{"compound": "tetragonal CuFPSr", "space_group": "P4/nmm", "method": "LDA", "density of states within about 0.2 eV of the Fermi level [states/eV per atom]": 0.350}